Computed values

Crystal  Symmetry  Theory  Result
ordered SnS1.75Te0.25  R3m  revPBE+D3(BJ)  calculated widest DOS gap near the Fermi level EF 0.348 eV; calculated electronic gap between occupied and empty levels 0.348 eV
PdAuAl4  R-3m  PET-OMAD-S (machine-learned potential)  elastic stiffness c44 32.83 GPa